DFT-PBEsol gives Hf incorporated on the U sublattice (Hf_U) in uranium iridium silicide UIr2Si2 (space group I4/mmm, #139) (1 in 6) a substitution energy of -0.55 eV.

r2SCAN+D4 gives Sr incorporated on the Na sublattice (Sr_Na) in sodium calcium indium phosphide Na3Ca3InP4 (space group P63mc, #186) (1 in 12) a substitution energy of -0.03 eV.

DFT-r2SCAN predicts that Mg substituting for Sr in BaSrRhGe (space group R3m) (1 in 7) has a substitution energy of 0.76 eV.

DFT (LDA) predicts that Cd incorporated on the In sublattice (Cd_In) in intermetallic Mg4Ag3In (space group P4/mmm, #123) (1 in 4) (remark: doubtful: it includes the strain energy of another functional's geometry) has a substitution energy of -0.21 eV.

WC predicts that S incorporated on the P sublattice (S_P) in GaIn2PAs2 (space group P1, #1) (1 in 6) (remark: doubtful: it includes the strain energy of another functional's geometry) has a substitution energy of -0.18 eV.

BEEF-vdW predicts that Ta incorporated on the vanadium sublattice (Ta_V) in intermetallic V2Pd9Al (space group P4/mmm, #123) (1 in 8) (remark: doubtful: it includes the strain energy of another functional's geometry) has a substitution energy of -1.06 eV.

DFT (LDA) gives Sn incorporated on the As sublattice (Sn_As) (site 2 of 6) in GaIn6PAs6 (space group Cm, #8) (1 in 18) (remark: doubtful: it includes the strain energy of another functional's geometry) a substitution energy of 1.31 eV.

DFT-PBEsol gives Ga incorporated on the Mg sublattice (Ga_Mg) in intermetallic Mg2La3Au3Sn (space group Amm2, #38) (1 in 8) a substitution energy of -0.19 eV.

MACE-MPA-0 (machine-learned potential) gives Nb substituting for Ti in TiIr4Zn2Ga (space group P4/mmm) (1 in 4) a substitution energy of 1.03 eV.

DFT (LDA) predicts that Ti incorporated on the Ga sublattice (Ti_Ga) in GaIn3P3As (space group Amm2, #38) (1 in 4) (remark: doubtful: it includes the strain energy of another functional's geometry) has a substitution energy of 0.46 eV.

DFT-r2SCAN gives Au substituting for In in In2Si2O7 (space group C2/m) (1 in 6) (remark: doubtful: two programs disagree under PBEsol) a substitution energy of 6.10 eV.

r2SCAN+rVV10 gives a Pd substitutional (Pd_Ti) (11-fold site) in Ti (space group P6/mmm, #191) (1 in 36) a substitution energy of -0.47 eV.

DFT-PBEsol predicts that In incorporated on the Al sublattice (In_Al) in intermetallic W3Al (space group Pm-3n, #223) (1 in 8) has a substitution energy of 1.74 eV.

MS-PBEl predicts that Cu substituting for Hg (next to 2 Se and 2 Te) in Cd3Hg2Se4Te (space group P1) (1 in 6) (remark: doubtful: it includes the strain energy of another functional's geometry) has a substitution energy of 0.62 eV.

DFT-HSE06 predicts that Sn incorporated on the C sublattice (Sn_C) (site 6 of 8) in W3Si5C8 (space group Pm, #6) (1 in 16) (remark: doubtful: the cell isn't fully relaxed) has a substitution energy of 3.42 eV.

PET-OMat-S (machine-learned potential) predicts that Hf incorporated on the Ti sublattice (Hf_Ti) (next to 4 Pt, 4 Ti and 4 Zn) in intermetallic Ti3Pt2Zn (space group Pmma, #51) (1 in 12) has a substitution energy of 0.17 eV.